Calculated properties

transition-state theory on HSE06-D3(BJ)//r2SCAN+rVV10 gives the reaction OH* + BuSH → SBu* + H2O (BuSH = butanethiol) on α-cristobalite SiO2(101) slab terminated by single silanols at a coverage of 4.9 nm⁻² (1.63 nm² cell, gas at 10 Pa) (remark: r2SCAN+rVV10 missed its lab check on sticking probabilities) a log10 of the net rate per site in s⁻¹, ignoring competing reactions (150 °C) of -11.3, a log10 of the net rate per site in s⁻¹, ignoring competing reactions (250 °C) of -9.5, a log10 of the net rate per site in s⁻¹, ignoring competing reactions (350 °C) of -8.2 and a log10 of the net rate per site in s⁻¹, ignoring competing reactions (450 °C) of -7.3.
r2SCAN with half a core hole predicts that an O atom (neighbours Ga at 1.79 Å (which has 4 O), In at 2.09 Å (5 O), In at 2.21 Å (4 O); 2.82 Å from the defect) at an O vacancy (charge 0; the missing O was bonded to 1 In, 1 Ga and 1 Zn; nearest metals In at 1.5 Å, Zn at 1.7 Å, Ga at 2.7 Å, Zn at 2.9 Å and Zn at 3.5 Å) in amorphous InGaZnO4 with a low mass density of 4.75 g cm⁻³ (1 eV broadening, energy scale calibrated to ZnO's measured peak) (remark: such values missed their lab check; a learned potential made the glass; includes a lasting rearrangement of the glass) has an onset of the O K-edge absorption (where the cross-section reaches 0.25 Mb) of 531.37 eV, a centroid of the O K-edge absorption (over 528 to 548 eV) of 538.63 eV, a peak energy of the O K-edge absorption (1st of 5 peaks) of 533.5 eV, a peak energy of the O K-edge absorption (2nd of 5 peaks) of 535.5 eV, a peak energy of the O K-edge absorption (3rd of 5 peaks) of 537.3 eV and a peak energy of the O K-edge absorption (4th of 5 peaks) of 539.2 eV.
DD-PBE0 on HSE06 geometries gives Co on Hf's site in monoclinic HfO2 (P21/c) (charge -2, spin 3/2, about C1 symmetry, nucleus: Co with 6 O at 2.06 to 2.29 Å, part of the defect and with the most spin) (remark: transition-metal guests' couplings missed their lab check; the orbital term is left out, and may be large) an isotropic ⁵⁹Co hyperfine coupling a of -173 MHz and an axial ⁵⁹Co hyperfine coupling b (A∥ = a + 2b) of 16.3 MHz.
r2SCAN+rVV10//rev-vdW-DF2 gives Ru(0001) with adsorbed CF2 (remark: the same calculation in rev-vdW-DF2 missed its lab check) a formation energy (against HF(g), CH4(g) and H2(g)) of 1.98 eV.
RPBE gives a near-interface Si dangling bond with three Si back-bonds at HfSiO4/Si(001) (0.6 Å into the Si from interface 1, the upper (001) face of Si against HfSiO4, total charge 0, reaction: Si• + H2 → Si-H + H) (remark: one path at one site in one model; the released atom ends up bonded, not free; the products have a lower arrangement; the same calculation in HSE06 missed its lab check) a reverse barrier of 0.03 eV and a reaction energy (final less initial state) of 1.08 eV.